First-principles data

crystal, symmetry, case, theory, remark, highest Γ-point phonon frequency [cm-1]
TaPd3, Pmmn, -, EAM (force field), without LO-TO splitting, 201
hexagonal SrHgSn, #186, -2% uniaxial strain along [0001], PET-MAD-S 1.6 (machine-learned potential), without LO-TO splitting, 138
tetragonal YZn2Ge, #123, +2.4% biaxial strain in the (001) plane, DFT-PBEsol, without LO-TO splitting, 205
tetragonal RbKCdO2, #107, -, DFT-PBEsol, without LO-TO splitting, 630
orthorhombic La4NiIn3, #25, -, DFT (r2SCAN), without LO-TO splitting, 156
cubic ordered Mg0.75Hg0.25Te, #215, -1.5% uniaxial strain along [001], DFT (r2SCAN), without LO-TO splitting, 268
orthorhombic ordered YAs0.75Sb0.25, #65, -, hybrid DFT (HSE06), without LO-TO splitting, 213
rhombohedral Bi4Se3, #166, on the lattice of Sb4Se3, rVV10, without LO-TO splitting, 170